Simulation summary

r²SCAN + spin-orbit coupling predicts that BaRu2Ge2 [Fddd] (remark: The undoped crystal's own electrons and holes change the coefficient by 10 μV/K or more up to 10²¹ per cm³ at 300 K, up to 10²¹ at 600 K and up to 10²¹ at 900 K, and the second set's often at heavier doping and lower temperature too. Those values hang on the overlap, and on giving electrons and holes the same relaxation time. HSE06 gives these bands no gap) has an intrinsic carrier concentration n_i at T = 300 K of 5e+20 per cm³, an intrinsic carrier concentration n_i at T = 600 K of 6.2e+20 per cm³ and an intrinsic carrier concentration n_i at T = 900 K of 8e+20 per cm³.
HSE06 + spin-orbit coupling predicts that monoclinic Ca2Zn2P3 [C2/m] has an intrinsic carrier concentration n_i at T = 600 K of 6.6e+15 per cm³ and an intrinsic carrier concentration n_i at T = 900 K of 2.7e+17 per cm³.
r²SCAN + spin-orbit coupling predicts that half-Heusler ScPdSb [F-43m] (remark: The undoped crystal's own electrons and holes change the coefficient by 10 μV/K or more up to 10¹⁸ per cm³ at 300 K, up to 10¹⁹ at 600 K and up to 10²⁰ at 900 K, and the second set's often at heavier doping and lower temperature too. Those values hang on the gap, and on giving electrons and holes the same relaxation time. HSE06 gives these bands a gap of 0.40 eV) has an intrinsic carrier concentration n_i at T = 300 K of 1.9e+17 per cm³, an intrinsic carrier concentration n_i at T = 600 K of 7.7e+18 per cm³ and an intrinsic carrier concentration n_i at T = 900 K of 3.4e+19 per cm³.
r²SCAN + spin-orbit coupling predicts that orthorhombic ordered Bi2Se1.5S1.5 [Pmc21] (remark: The undoped crystal's own electrons and holes change the coefficient by 10 μV/K or more up to 10¹⁹ per cm³ at 900 K, and the second set's often at heavier doping and lower temperature too. Those values hang on the gap, and on giving electrons and holes the same relaxation time. r2SCAN usually makes a gap too narrow. HSE06 gives these bands a gap of 1.11 eV) has an intrinsic carrier concentration n_i at T = 600 K of 2.2e+16 per cm³ and an intrinsic carrier concentration n_i at T = 900 K of 8.4e+17 per cm³.
HSE06 + spin-orbit coupling predicts that orthorhombic TlCuHfSe3 [Cmcm] has an intrinsic carrier concentration n_i at T = 600 K of 1.1e+15 per cm³ and an intrinsic carrier concentration n_i at T = 900 K of 1.1e+17 per cm³.
HSE06 + spin-orbit coupling predicts that BiOSe [I4/mmm] has an intrinsic carrier concentration n_i at T = 600 K of 3.5e+16 per cm³ and an intrinsic carrier concentration n_i at T = 900 K of 1.1e+18 per cm³.
HSE06 + spin-orbit coupling gives monoclinic Sr4Sn4O11 [Pm] an intrinsic carrier concentration n_i at T = 600 K of 9.3e+16 per cm³ and an intrinsic carrier concentration n_i at T = 900 K of 1.4e+18 per cm³.
HSE06 + spin-orbit coupling predicts that tetragonal BeZnSi2As4 [I-4] has an intrinsic carrier concentration n_i at T = 900 K of 3e+15 per cm³.
r²SCAN + spin-orbit coupling gives anti-K2NiF4-type Ca4Sb2O an intrinsic carrier concentration n_i at T = 600 K of 6.8e+14 per cm³ and an intrinsic carrier concentration n_i at T = 900 K of 4.5e+16 per cm³.
HSE06 + spin-orbit coupling gives monoclinic Pb6S5 [C2/m] an intrinsic carrier concentration n_i at T = 300 K of 1.3e+20 per cm³, an intrinsic carrier concentration n_i at T = 600 K of 1.8e+20 per cm³ and an intrinsic carrier concentration n_i at T = 900 K of 2.8e+20 per cm³.
r²SCAN + spin-orbit coupling gives triclinic ZnInGaTe2Se2 [P1] an intrinsic carrier concentration n_i at T = 900 K of 6e+15 per cm³.
r²SCAN + spin-orbit coupling gives BaAg2GeSeS3 [P1] (remark: The undoped crystal's own electrons and holes change the coefficient by 10 μV/K or more up to 10¹⁸ per cm³ at 900 K, and the second set's often at heavier doping and lower temperature too. Those values hang on the gap, and on giving electrons and holes the same relaxation time. r2SCAN usually makes a gap too narrow. HSE06 gives these bands a gap of 1.46 eV) an intrinsic carrier concentration n_i at T = 600 K of 3.8e+15 per cm³ and an intrinsic carrier concentration n_i at T = 900 K of 1.5e+17 per cm³.